Simulation summary

According to HSE, YSc₂In₃TeS₅ (Cm) (remark: doubtful: the cell and its end members may not have kept one structure) has a mixing enthalpy with respect to C2/m YSc₂In₃Te₆ and C2/m YSc₂In₃S₆ of -17.42 meV per atom.

At the r2SCAN+SOC level, YSc₂In₃Te₄S₂ (C2) (remark: doubtful: the cell and its end members may not have kept one structure) shows a mixing enthalpy with respect to C2/m YSc₂In₃Te₆ and C2/m YSc₂In₃S₆ of 8.950 meV per atom.